First-principles data

alpha-aluminum(III) oxide, O_i–O_i pair, charge +2, spin 1, about C1 symmetry, nucleus: Al with 6 O at 1.83 to 2.00 Å, 1.86 Å from the atom with the most spin
functional: HSE
quadrupole coupling eQVzz/h of ²⁷Al: -2.92 MHz
field-gradient asymmetry η: 0.76
net spin on the atom (in its Voronoi cell): -0.006 electrons
net s spin on the atom (in its PAW sphere): -0.002 electrons
net p spin on the atom (in its PAW sphere): -0.004 electrons
net d spin on the atom (in its PAW sphere): -0.001 electrons

Al7InN8 (Cm), P_N defect, an ordered alloy, on the 2a site with 4 Al neighbours at a mean 1.94 Å, with chemical potentials relative to the elements of -1.29 eV for P and -0.2 eV for N
functional: r2SCAN with HSE06 band edges
remark: not checked against measurements
formation energy with Fermi level at valence band top (charge +2): 2.85 eV
formation energy with Fermi level at valence band top (charge +1): 3.22 eV
formation energy with Fermi level at valence band top (charge 0): 4.21 eV
formation energy with Fermi level in mid gap: 4.21 eV

Mg+Ti co-substituted AlN in the zinc blende structure (cation site fractions: Mg 12.5%, Ti 12.5%), stress-free, one quasi-random Al36Mg6Ti6N48 cell
functional: HSE06 on r2SCAN+rVV10 geometries
remark: this method missed its lab check
theoretical band gap (counting any defect levels): 3.0 eV

gas-phase dissociation SnHMe⁺ (rearranged) → SnH⁺ + CH3
functional: ωB97M-V//ωB97X-D3(BJ)
remark: not checked against measurements
dissociation energy at 0 K: 2.45 eV

a-In-Ga-Zn-O (In:Ga:Zn = 1:1:2) containing an H_i defect, charge +1, as a hydroxyl whose O is bonded to Zn at 1.92 Å, Zn at 2.01 Å, In at 2.45 Å, with the next O 1.74 Å from H
functional: r²SCAN
remark: a learned potential made the glass; this method's wavenumbers just missed their lab check
harmonic O-H stretch wavenumber: 3268 cm-1
O-H bond length: 0.988 Å
Bader charge of H: 0.62 e

Hf0.5Zr0.5O2:Ce (Pca2₁, Ce on 6.25% of cation sites), (001) film at +1% biaxial strain, one quasi-random Hf15Zr15Ce2O64 cell, uniform polarization reversal through the tetragonal structure
functional: r²SCAN
remark: the same calculation in r2SCAN+rVV10 missed its lab check; the tetragonal structure is no minimum here, so the path may pass by others; real films switch at far lower fields
intrinsic coercive field from the path's steepest slope (forward): 11.3 MV/cm
intrinsic coercive field from the path's steepest slope (backward): 11.2 MV/cm

4-cation-layer unsupported (101) slab of anatase TiO2 (space group I41/amd), at -2% biaxial strain, bare
functional: r2SCAN+rVV10
remark: not checked against measurements
spacing between cation layers 1 and 2 (counted from the surface, mean of both faces): 3.576 Å
spacing between cation layers 2 and 3 (counted from the surface, mean of both faces): 3.554 Å

a-Si2N2O with NH2, OH and NH surface densities of 1.7, 3.4 and 3.4 nm⁻², reaction O-H* + Ge2H6 → O-GeH2(GeH3)* + H2, 1.18 nm² cell
functional: ωB97M-V//r2SCAN+rVV10 with a CCSD(T) cluster correction
remark: not checked against measurements; its edge-sharing tetrahedra may be unusually reactive; one patch of a glass that a learned potential made; the slab has a lower form
reaction energy (from the separated reactants to the adsorbed products): -0.32 eV
reaction energy (from the separated reactants to the separated products): -0.26 eV
desorption energy of the gaseous product: 0.06 eV